Computed values

| formula | case | method | remark | Ir-C separation at the saddle point for the dissociating bond [Å] | imaginary frequency of the transition state (magnitude, rigid slab) [1/cm] | net Bader charge on the adsorbate in the activated complex [e] | zero-point energy correction to the forward activation energy [eV] |
|---|---|---|---|---|---|---|---|
| the reaction Ir(EtCp)(cod)* → Ir(EtCp)* + cod* on Ir(111) precovered with 3.7 CO per nm² | 1.61 nm² cell, cod: 1,5-cyclooctadiene | rev-vdW-DF2 | the barrier may be too high, as the path starts above the reactants' lowest state; a lower path, on which other bonds change too, may exist; DFT didn't follow the whole path | 2.27 | 157 | 0.61 | -0.13 |